a free-standing (010) film of 2 cation layers cut from polar orthorhombic (Pca21) ZrO2, polar axis c, with 2 × (O replaced by 2 F) on each face per 27 Å² cell by HSE06 on r2SCAN+rVV10 geometries (remark: not checked against measurements; it may have no barrier to the lower form; only metastable; the k-mesh can miss a band edge) -> electron affinity (from the bulk band edge, mean of both faces) 5.30 eV